DFT results

Calculations on triclinic C7H10Se5 (No. 1) with r2SCAN+rVV10 (remark: doubtful) yield an electron effective mass of 3.59 m0.
With rSCAN, we obtain for wurtzite boron monophosphide an electron effective mass of 0.34 m0. In the lab, BP (zincblende, F-43m) shows an electron mass of 0.67 m_e (300 K).
Calculations on Cu2Ag6In (Immm) with SOGGA yield a density of states within about 0.2 eV of the Fermi energy of 0.294 states/eV per atom.
Calculations on monoclinic Sr6LiMgIn4 (No. 12) (-1.5% [100] uniaxial strain, lateral dimensions fixed) with HSE06 yield a density of states within about 0.4 eV of the Fermi energy of 0.603 states/eV per atom.
With r2SCAN+rVV10, we obtain for rhombohedral KHCl2 (No. 166) (remark: doubtful) a hole effective mass (harmonic mean over directions) of 1.913 m0.
With r2SCAN, we obtain for orthorhombic Ta3Nb2Ni (No. 65) a density of 13.01 g cm⁻³, a ⟨dNN⟩ of 2.723 Å, an a of 4.564 Å, a lattice parameter b of 13.30 Å, a lattice parameter c of 3.310 Å and a mean distance d_avg of the 14 nearest atoms from the Nb site of 2.990 Å.
With PET-OMat-S+D3(BJ) (machine-learned potential), we obtain for rhombohedral CaSnS2 (No. 166) a total-energy difference E − E(ordered P4/mmm) of 34.76 meV/atom.
With HSE06, we obtain for Zr6CN4O (C2) (-1.5% biaxial strain in the (001) plane) a density of states within about 0.4 eV of the Fermi energy of 0.241 states/eV per atom, an energy difference ΔE with respect to the unstrained lattice of 8.371 meV/atom and a half-trace of the in-plane stress tensor (compression negative) of -7.409 GPa.
With r2SCAN-L, we obtain for triclinic Sb4O2S2TeSe (No. 2) (P-1 chemical order, 100% hetero-pairs) an electron effective mass of 0.28 m0.
Calculations on cubic elemental iron (No. 225) (+0.5% axial strain in the [111] direction) with r2SCAN (remark: doubtful) yield a largest atomic spin magnetic moment of 2.940 μB, an energy difference ΔE with respect to the unstrained lattice of 0.456 meV/atom and a longitudinal stress in uniaxial tension (+) or compression (−) of 0.973 GPa. Experiment gives unstrained Fe (γ (fcc), Fm-3m) an ordered moment of 0.7 μB (for Fe, approximate, metastable γ-Fe at low temperature).
Calculations on hexagonal MoReS4 (No. 187) (at a pressure of 0.5 GPa) with SCAN yield a net spin moment of 0.12 μB/atom.
Calculations on tetragonal Ti5Ir4Al (No. 123) with HSE06 yield a density of states within about 0.2 eV of the Fermi energy of 0.735 states/eV per atom.
Calculations on C5FeO5 (C2/c) (-2.4% biaxial strain in the (100) plane) with r2SCAN+rVV10 yield an electron effective mass of 3.53 m0.
Calculations on rhombohedral ZnInF6 (No. 148) (+2.4% [0001] uniaxial strain, lateral dimensions fixed) with r2SCAN yield a calculated band gap of 0.00 eV.
With PET-MAD-S 1.6 (machine-learned potential), we obtain for Sn9Si2C (P3m1) (-2.4% uniaxial strain along [1-100]) a V/N of 29.0 Å3/atom.
Calculations on trigonal CdHfN2 (No. 156) with LDA yield a hole effective mass (harmonic mean over directions) of 0.372 m0, an isotropic shear modulus μ (Hill approximation) of 64.45 GPa, a Young's modulus (Voigt–Reuss–Hill average) of 174.1 GPa, an elastic stiffness constant C11 of 344.4 GPa and an elastic stiffness constant C12 of 121.4 GPa.